Computed values

Calculations on the reaction MoCp2* + O* → Mo(cyclo[CCHCHCHCH])(Cp)* + OH* on Mo(111) with harmonic transition-state theory on optB88-vdW//rev-vdW-DF2 (remark: the same calculation in rev-vdW-DF2 missed its lab check on barriers) yield a log10 of the forward rate constant in s⁻¹ (200 °C, per site at unit coverages) of 2.5, a log10 of the forward rate constant in s⁻¹ (300 °C, per site at unit coverages) of 4.4 and a log10 of the forward rate constant in s⁻¹ (400 °C, per site at unit coverages) of 5.7.